Computed values

compound & space group & system & theory & remark & result \\
\hline
monoclinic HfO$_2$ & P2$_1$/c, #14 & (O$_{i}$ + Ti$_{Hf}$) complex, charge +2, atom: Hf with 8 O at 2.06 to 2.70 Å, 2.7 Å from the defect & r2SCAN ΔSCF & such values missed their lab check, which had only other elements; the frozen core may make Hf's shifts 10 to 20% too large & ΔBE(Hf 4f) vs. defect-free bulk 0.40 eV; Hf 4f BE shift due to initial-state effects, relative to the perfect lattice 0.41 eV; core-hole screening component of the hafnium 4f XPS chemical shift vs. the defect-free crystal -0.01 eV \\
Hf$_{0.5}$Zr$_{0.5}$O$_2$ (orthorhombic, (100) orientation) on SiO$_2$ (amorphous) & - & Hf atom (bonded to 6 O at 2.05 to 2.28 Å and 1 Si at 2.99 Å; 2.0 Å from the defect's centre; 1.4 Å into the orthorhombic Hf0.5Zr0.5O2 from the interface) at an O vacancy (charge 0; 0.3 Å into the orthorhombic Hf0.5Zr0.5O2 from the interface) in a stack & r2SCAN ΔSCF on HSE06 geometries & atoms' shifts narrowly missed their lab check; one small model of the interface; the alloy is an ordered stand-in; the frozen core made Hf's shifts 21% too large in test molecules & core-level Hf 4f binding-energy shift (relative to the mean line inside the orthorhombic Hf0.5Zr0.5O2 without the defect) -0.01 eV \\
HfSiO4 & I41/amd & Sb on Hf's site, charge +1, atom: Hf with 8 O at 2.10 to 2.31 Å, 3.6 Å from the defect & PBEsol ΔSCF on r2SCAN geometries & such values missed their lab check, which had only other elements; the frozen core may make Hf's shifts 10 to 20% too large & ΔBE(Hf 4f) vs. defect-free bulk 0.26 eV \\
HfZrO4 & Pc & F on O's site next to a vacancy of Hf, polar orthorhombic phase, Hf and Zr in alternate (001) planes, charge -3, on the O site with 2 Hf at 2.04 to 2.13 Å and 1 Zr at 2.17 Å, atom: Hf with 6 O at 2.03 to 2.22 Å and 1 F at 2.14 Å, 2.1 Å from the defect & HSE06 ΔSCF on r2SCAN geometries & such values missed their lab check, which had only other elements; the frozen core may make Hf's shifts 10 to 20% too large & ΔBE(Hf 4f) vs. defect-free bulk -0.14 eV \\
amorphous HfO$_2$ on an amorphous Al$_2$O$_3$ substrate & - & Hf atom (bonded to 6 O at 1.98 to 2.22 Å; 2.3 Å from the defect's centre; 3.7 Å into the amorphous HfO2 from the interface) at an O vacancy (charge +2; 4.1 Å into the amorphous HfO2 from the interface) in a stack & HSE06 ΔSCF & atoms' shifts narrowly missed their lab check; one small model of the interface; the frozen core made Hf's shifts 21% too large in test molecules & E$_B$(Hf 4f, with defect) − E$_B$(Hf 4f, same atom without defect) 0.60 eV \\
amorphous HfO$_2$ on an amorphous In$_2$O$_3$ substrate & - & Hf atom (bonded to 6 O at 1.96 to 2.47 Å; 3.4 Å from the defect's centre; 1.0 Å into the amorphous HfO2 from the interface) at an O vacancy with added NH (charge +2; 1.3 Å into the amorphous In2O3 from the interface) in a stack & r2SCAN ΔSCF on HSE06 geometries & atoms' shifts narrowly missed their lab check; one small model of the interface; includes a wider rearrangement of the stack; the frozen core made Hf's shifts 21% too large in test molecules & Hf 4f CLS vs. mean BE inside defect-free a-HfO$_2$ 0.09 eV \\
TiN(001)/a-HfO$_2$/TiN(001) stack with 5.2 extra O atoms per nm² & - & Hf atom (bonded to 7 O at 2.07 to 2.48 Å and 1 Cl at 2.76 Å; bonded to the added Cl; 3.4 Å into the amorphous HfO2 from the electrode's outer plane) at Cl on O's site (2.3 Å into the amorphous HfO2 from the electrode's outer plane) in a stack & r2SCAN ΔSCF & atoms' shifts narrowly missed their lab check; one small model of the interface; the stack has a lower, rebuilt form; a final state screened by an electron from the metal, up to 1 eV under the poorly screened one; the shift's zero is unsure by a few tenths of an eV; the frozen core made Hf's shifts 21% too large in test molecules & Hf 4f core-level shift (CLS) referenced to the average binding energy 3 to 5.5 Å from the metal in amorphous HfO$_2$ with the defect absent 0.56 eV \\
alpha-quartz SiO$_2$ & P3$_2$21, #154 & (Hf$_{Si}$ + As$_{Si}$) complex, charge +1, atom: Hf with 4 O at 1.90 to 1.99 Å, part of the defect & HSE06 ΔSCF on r2SCAN geometries & such values missed their lab check, which had only other elements; the frozen core may make Hf's shifts 10 to 20% too large & Hf 4f XPS chemical shift vs. Hf on the Si site (q = 0) 1.16 eV \\
InGaZnO4 & P2/m & Al on Ga's site next to Hf on In's site, Ga and Zn ordered in rows, charge +1, on the In site with 6 O at 2.17 to 2.23 Å, atom: Hf with 7 O at 2.07 to 2.34 Å, part of the defect & HSE06 ΔSCF on r2SCAN geometries & such values missed their lab check, which had only other elements; the frozen core may make Hf's shifts 10 to 20% too large & Hf 4f XPS chemical shift vs. Hf on the Ga site (q = +1) 0.37 eV \\
HfO$_2$-on-SiO$_2$ dielectric stack on the (110) surface of silicon & - & Hf atom (bonded to 6 O at 1.97 to 2.26 Å; bonded to the added O; 0.3 Å into the amorphous SiO2 from the SiO2/HfO2 interface nearest the channel's lower face) at interstitial O (charge -2; 0.8 Å into the amorphous HfO2 from the SiO2/HfO2 interface nearest the channel's lower face) in a stack & PBEsol ΔSCF on HSE06 geometries & atoms' shifts narrowly missed their lab check; one small model of the interface; includes a wider rearrangement of the stack; without the defect, a final state kept from drawing electrons into an empty level; a final state kept from drawing electrons into an empty level; the frozen core made Hf's shifts 21% too large in test molecules & E$_B$(Hf 4f, with defect) − E$_B$(Hf 4f, same atom without defect) -0.71 eV; Hf 4f core-level shift in the initial-state approximation, with respect to the same atom in the absence of the defect -0.68 eV; contribution of final-state screening to the hafnium 4f XPS shift compared with the same atom without the defect -0.03 eV \\